DFT results

Task: estimate the r²SCAN result for Mg2HfO4 (C2/m, No. 12).
Answer: shortest distance from Mg to its first shell of neighbours 1.956 Å and longest distance from Mg to its first shell of neighbours 2.022 Å